First-principles data

According to r2SCAN+rVV10, monoclinic (P21/c) Hf0.5Zr0.5O2 with Y on 12.5% of the cation sites and Mo on 6.25% of the cation sites (stress-free, one quasi-random Hf13Zr13Y4Mo2O64 cell) (remark: not checked against measurements) has a theoretical bandgap energy (counting any defect levels) of 2.05 eV. According to HSE06, a N–H defect pair (N_O–H_i) in C-type scandium sesquioxide (in its lowest form at each charge) (remark: the pair may not be bound; not checked against measurements) has a trap level E_t − E_v (0/+3) of 1.37 eV, a pressure coefficient of ε(+3/0) − E_V of -14 meV/GPa and a pressure coefficient of E_C − ε(+3/0) of 22 meV/GPa. At the harmonic transition-state theory on r2SCAN+rVV10//rev-vdW-DF2 level, the decomposition of surface-bound AlBr2 to surface-bound AlBr and bromine adatom on Mo(110) (remark: the same calculation in rev-vdW-DF2 missed its lab check on barriers; no saddle, as the path falls straight to the products) shows a log10 of the rate constant of the forward reaction in s⁻¹ at 200 °C of 12.8, a log10 of the rate constant of the forward reaction in s⁻¹ at 300 °C of 12.7, a log10 of the rate constant of the forward reaction in s⁻¹ at 400 °C of 12.6 and a lg(k_rev/s⁻¹) at 300 °C, site-normalised, unit coverages of 5.5. According to rev-vdW-DF2, an ordered monolayer of the phosphonic acid C8H19O3P (R-PO(OH)2 → RPO3H* + ½ H2, R = octyl) on Ti(0001) (clean surface) (3.85 molecules per nm², 2 per cell) (remark: this kind of calculation missed its lab check; r2SCAN+rVV10's magnetism here may be an artefact; such changes were mostly too negative; a packing with broken molecules is lower, so the layer may not last; without spin, though the layer may be magnetic) has a work function change upon coating of -2.07 eV. According to r2SCAN+rVV10, one Sr atom on suspended single-layer 1H-MoTe2 with two vertically aligned Te vacancies, one per face (where it lands) has a Sr Bader charge of 1.46 e, a Sr magnetic moment (Hirshfeld) of 0.00 μ_B, a total spin moment M_tot of 0.0 μ_B, a nearest-neighbor Sr–Mo distance of 3.28 Å and a nearest-neighbor Sr–Te distance of 3.43 Å. At the DD-PBE0 on HSE06 geometries level, a Cl–N defect pair (Cl_C–N_i) in 4H-carborundum (4H polytype, charge -1, spin 1/2, on the hexagonal site of C, about Cs symmetry, nucleus: N with 3 Si at 1.77 to 1.85 Å, part of the defect, 4.09 Å from the atom with the most spin) shows a ¹⁴N Fermi contact hyperfine constant of 1.16 MHz, a dipolar hyperfine coupling T of ¹⁴N (A∥ = A_iso + 2T) of 0.30 MHz, an e²Qq/h (¹⁴N) of -2.08 MHz and a spin density integrated over the atom's Voronoi cell of 0.005 electrons. According to rev-vdW-DF2, CH2CCHC(ads) → CHCCHC(ads) + H(ads) on HfSi(210) (Si termination, b < c < a setting) (remark: this method missed its lab check) has a reaction barrier measured from the adsorbed reactant of 1.36 eV. According to HSE06 ΔSCF on r2SCAN geometries, an O atom (neighbours Ga at 1.86 Å (which has 5 O), Zn at 1.96 Å (4 O), Zn at 2.00 Å (3 O); 3.05 Å from the defect) at interstitial H (charge -1; as H on metal; nearest metals Zn at 1.7 Å, Zn at 1.8 Å, Zn at 2.7 Å, Zn at 3.0 Å and Zn at 3.3 Å) in amorphous oxide of Ga and Zn in the atomic ratio 1:2 (remark: not checked against measurements; a learned potential made the glass; usually not the lowest form at this charge; includes a lasting rearrangement of the glass; without the cell's charged background, about 0.2 eV higher per unit of positive charge) has an O 1s BE shift vs. mean O BE of the defect-free film of -0.60 eV. According to r2SCAN, a-La2O3/a-SiO2 interface with a nearby oxygen vacancy (0.3 Å into the amorphous SiO2 from interface 1) (remark: one site in one model; a metastable level in HSE06; the same calculation in HSE06 missed its lab check) has a thermodynamic transition level ε(+2/+1) relative to the valence band maximum of amorphous La2O3 of 1.99 eV and a thermodynamic transition level ε(+1/0) relative to the valence band maximum of amorphous La2O3 of 1.60 eV. According to r2SCAN+rVV10, the band of the rock of CH3 bonded to C (mixed with the rock of CH2 bonded to C and Ru; the lower in wavenumber of 2 such; 2 modes per cell) at the reacting site after the step Ru(dmbd)(CO)3 → Ru(dmbd)(CO)2* + CO (dmbd = 2,3-dimethylbutadiene) on β-Si3N4(0001) surface terminated with 6.0 NH2 and 6.0 NH per nm² (1.5 nm² cell) (remark: the product may have lower forms) has a proportion of the band due to the named motion of 55 %. At the rev-vdW-DF2 level, rhodium substituted for one silicon atom 4.2 Å beneath the silicon-terminated (011) surface of RhSi with the MnP-type structure (axes b < a < c) (remark: this method missed its lab check on pure metals) shows a Rh-for-Si substitution energy vs. solid rhodium and silicon of 3.35 eV. At the r2SCAN ΔSCF level, a vacancy–vacancy defect pair (V_O–V_O) in wurtzite beryllium monoxide (charge +2, atom: Be with 3 O at 1.59 to 2.06 Å and 1 Be at 2.25 Å, 1.4 Å from the defect) (remark: such values missed their lab check, which had only other elements; functionals differ on Be's initial-state shifts) shows an initial-state term of ΔE_B(Be 1s) (defective minus perfect crystal) of 1.62 eV and a screening contribution to the Be 1s binding-energy shift with respect to the pristine crystal of -0.77 eV. According to PBEsol, the band of the C-C stretch of CH bonded to two C and Hf (mixed with the bend of CH bonded to two C and Hf; C-C stretch of CH3 bonded to C; the highest in wavenumber of 4 such; one mode per cell) at the reacting site after the step O-H* + Hf(MeCp)2Me(OMe) → O-Hf(MeCp)2(OMe)* + CH4 on hydroxylated α-Al2O3(0001), with 15.3 bridging OH per nm² (1.4 nm² cell) (remark: not checked against measurements; the product may have lower forms) has an I_IR per cell (E ⊥ surface) of 0.0 km/mol. At the ωB97X-D3(BJ) level, the pre-reactive complex for the protonolysis reaction In(NH2)Cl2 + NH3 → In(NH2)2Cl + HCl in the gas phase (singlet) shows a scissile In–Cl bond distance of 2.34 Å, a MBO of the In–Cl bond that breaks in the reaction of 0.94, a scissile H–N bond distance of 1.02 Å, a MBO of the H–N bond that breaks in the reaction of 0.96, an In-N bond distance (bond that forms during the reaction) of 2.29 Å and a MBO(In–N) for the bond formed during the reaction of 0.41. At the RPBE on r2SCAN geometries level, a Pt-on-Ir substitution (Pt_Ir) in iridium(IV) oxide (P42/mnm) (rich limits set by the pure elements or spontaneous vacancies, ignoring other compounds) (remark: not checked against measurements) shows a dissolution energy of Pt from bulk Pt (Ir-rich) of 1.07 eV and a dissolution energy of Pt from bulk Pt (O-rich) of -0.76 eV. At the HSE06 level, Sn on Hf's site next to Sn on Hf's site in monoclinic HfO2 (P21/c) (charge -1, spin 1/2, about C1 symmetry, nucleus: O with 3 Hf at 2.12 to 2.20 Å and 1 Sn at 2.36 Å, 2.36 Å from the atom with the most spin) (remark: this charge is never the stable one) shows an isotropic part of the ¹⁷O hyperfine tensor of -57.0 MHz, an A_dip(¹⁷O) (A∥ = A_iso + 2A_dip) of -8.80 MHz, a spin density integrated over the atom's Voronoi cell of 0.070 electrons, a s-projected spin magnetization within the atom's PAW sphere of 0.006 electrons and a p contribution to the site's PAW-sphere spin magnetisation of 0.042 electrons.